First-principles data

C10H12CoN2O8S2 in C2/c / r2SCAN+rVV10 / local magnetic moment on Co: 2.58 μB